According to HSE06 with spin–orbit coupling, electron carriers in BiSc₃(BO₃)₄ (R32, no. 155) has a (PF/τ)_max (300 K) of 8.6 ×10¹⁰ W/(m K² s), a (PF/τ)_max (600 K) of 13 ×10¹⁰ W/(m K² s) and a (PF/τ)_max (900 K) of 14 ×10¹⁰ W/(m K² s).

At the DFT (r2SCAN) level, Mn₃Al₁₀ (P6₃/mmc, no. 194) shows a highest lattice vibrational frequency of 436 cm⁻¹, an average phonon frequency of 249 cm⁻¹, a Debye temperature ΘD based on the mean phonon frequency ⟨ω⟩ of 478 K, a largest phonon DOS gap of 27 cm⁻¹, a vibrational energy at 0 K of 46.3 meV per atom and a specific heat at constant volume at 298 K of 0.657 J g⁻¹ K⁻¹.

According to DFT (r2SCAN), Na3In2(PO4)3 (C2/c) has a band center of the strongest IR absorption of 1012 cm⁻¹, an absolute infrared intensity of the most intense band of 1694 km/mol, a total infrared intensity of 12114 km/mol and a highest longitudinal-optic (LO) polar mode frequency of 1174 cm⁻¹.

At the DFT (r2SCAN) level, BiRuS (P2₁/c, no. 14) shows a temperature coefficient of the band gap at 300 K of -0.27 meV/K, an energy gap shift due to zero-point motion of -53 meV, a band-gap renormalisation ΔEg at T = 300 K of -104 meV, a change in band gap from 0 to 300 K of -51 meV and an isotropic average of the electronic dielectric tensor of 25.40.

At the r2SCAN+U and HSE06 level, MnGeTeO6 (P312) shows an elastic constant C11 of 318 GPa, an elastic constant C12 of 144 GPa, an elastic constant C13 of 69.3 GPa, an elastic constant C33 of 161 GPa, an elastic constant C44 of 46.2 GPa and an elastic constant C15 of -1.7 GPa.

At the DFT (r2SCAN) level, CoAsS (Pca2₁, no. 29) (T/K = 600) shows a lattice thermal conductivity κL of an individual 100 nm crystallite along the a axis of 9.3 W/(m K), a b-axis lattice thermal conductivity of a single 100 nm grain of 8.0 W/(m K) and a grain-interior phonon thermal conductivity parallel to c at 100 nm grain size of 10 W/(m K).

According to r2SCAN+rVV10, CdSnSbAs (Cc) (at 600 K) has a size of cubic forces relative to harmonic forces in per cent for classical thermal motion of 27, a percentage contribution of four-phonon processes to the scattering of heat-carrying phonons of 28 and a percentage contribution of tunneling to thermal conductivity of 5.

According to DFT (r2SCAN), half-Heusler ThPtSn (remark: signs depend on the cell's orientation) has an ionic contribution to the Pockels coefficient r41 of -0.90 pm/V.